| Compound | Space group | Case | observed | Method | Remark | Result |
|---|---|---|---|---|---|---|
| Ti$_{2}$NbN$_{3}$ (titanium niobium nitride) | I4/mmm | - | - | vdW-DF-cx | - | DOS within ~0.4 eV of E$_{F}$ 0.436 states/eV per atom |
| ordered GeTe$_{0.5}$Se$_{0.5}$ | Pmc2$_{1}$ | - | - | rev-vdW-DF2 | - | E$_{f}$ -0.1 eV atom⁻¹ |
| cubic SrTiO$_{3}$ | Pm$\bar{3}$m | vanadium on the titanium site, 12.5% V-doped | - | optB86b-vdW+U | - | total spin magnetic moment of the cell 1 μ_B; highest spin magnetic moment among all atomic sites 0.914 μ_B |
| orthorhombic MgSiN$_{2}$(0 1 0) surface | Pna2$_{1}$ | 12.9 Å thick layer | - | rev-vdW-DF2 | doubtful: it includes the strain energy of another functional's geometry | surface energy γ 2.3 J m⁻² |
| romarchite (SnO) | - | atomically thin sheet, 1-layer | - | LDA | - | cleavage energy 0.5 J m⁻² |
| Ta$_{2}$B (tantalum boride) | Pbcn | - | Ta2B (C16 (Al2Cu type), I4/mcm): band gap 0 eV (a metal, no gap) | PBE | - | theoretical energy band gap 0.0 eV |
| ordered In$_{0.8}$Ga$_{0.2}$Sb | Imm2 | - | - | PET-MAD-S 1.6 (machine-learned potential) | - | E$_{f}$ -0.2 eV atom⁻¹ |
| cubic MgRbF$_{3}$ | - | - | - | PET-MAD-S 1.6+D3(BJ) (machine-learned potential) | - | longitudinal acoustic velocity (polycrystalline average) 5.909 km/s; polycrystalline transverse sound velocity 3.530 km/s; θ$_{D}$ from elastic constants 492.7 K |
| ordered CoSi$_{0.25}$Ge$_{0.75}$(0 1 0) surface | Cm | 9.1 Å thick layer | - | PBE | - | DOS within ~0.2 eV of E$_{F}$ 0.753 states/eV per atom |
| alpha-cristobalite SiO$_{2}$(0 0 1) surface | - | 10.6 Å thick layer | SiO2 (amorphous): electron affinity 0.9 eV (298 K) | HSE06@PBE | - | E$_{vac}$ − E$_{CBM}$ 4.0 eV |
| Pt$_{3}$TeSe$_{5}$ | P3m1 | point defect P$_{Se}$ (site 3 of 5), 20% P-doped | - | r2SCAN+D3(BJ) | doubtful: the average over energy may be far from the value at the Fermi level itself, and can even change the other way | DOS within ~0.4 eV of E$_{F}$ 0.273 states/eV per atom |
| YAlO3 | R32 | - | - | PBE | - | electron effective mass 0.48 m0 |
| beta-GaS | P63/mmc | sheet, 1 layer | - | LDA | - | cleavage energy 0.2 J m⁻² |
| AlGaN2 | Pca21 | (100) surface, 8.2 Å film | - | PBEsol | - | theoretical energy band gap 2.0 eV |
| ordered PtGe$_{0.5}$Si$_{0.5}$(0 1 0) surface | Pmc2$_{1}$ | 18.3 Å thick layer | - | PBE | - | surface energy γ 1.6 J m⁻² |
| rutile ZnF$_{2}$(0 0 1) surface | - | 7.9 Å thick layer | - | PBE | - | surface energy γ 0.6 J m⁻² |